Task: estimate the r2SCAN+rVV10 result for H-adsorbed Cu(100) (θ = 15.8 H/nm², initially adsorbate-free surface) (1.01 nm² slab cell) (remark: a rebuilt layer, which a real surface needn't reach; from a provisional projection).
Answer: mean H-Cu ICOHP for added H bonded to 3 Cu -1.33 eV and mean BO(H–Cu) by ICOBI, added H bonded to 3 Cu 0.17